monoclinic BiSbTe3 (space group P2/m) | optB88-vdW (remark: doubtful: the gap is so narrow that the bands may be crossed or inverted) | computed band gap: 0.02 eV
SbAsP6 (space group R3) | BLYP+D3(BJ)+SOC (remark: without LO-TO splitting) | highest zone-center phonon frequency: 386 cm-1
NaGaO2 (space group I-42d) | DFT (PBEsol) | computed smallest direct gap: 2.755 eV
tetragonal LiAgGa2S4 (space group I-42m), +1.2% biaxial strain parallel to (001) | DFT (PBEsol) | energy relative to the unstrained cell: 1.434 meV/atom | mean in-plane stress, positive in tension: 0.976 GPa
tetragonal Sc3GaN4 (space group I4/mmm), at a pressure of 2.5 GPa | DFT (PBEsol) | computed band gap: 0.44 eV
cubic Mn3Pd (space group Pm-3m) | HSE06 hybrid DFT | net magnetic moment: 2.94 μB/atom
monoclinic Sr4MgCdP2As2 (space group Pm) | HSE06 hybrid DFT | mean electron effective mass: 0.27 m_e
monoclinic Cu4SnGeS6 (space group Cm) | r2SCAN+D3(BJ)-ATM | formation energy: -0.47 eV/atom